Computed values

* SrBaSi (F4̄3m, cubic): PBEsol longitudinal speed of sound in a polycrystal 3.414 km/s, transverse speed of sound in a polycrystal 1.879 km/s, elastic Debye temperature 185.0 K
* ordered Zr₂.₅Ti₀.₅Sn (I4/mmm, tetragonal): HSE06 longitudinal speed of sound in a polycrystal 4.933 km/s, transverse speed of sound in a polycrystal 2.632 km/s, elastic Debye temperature 314.8 K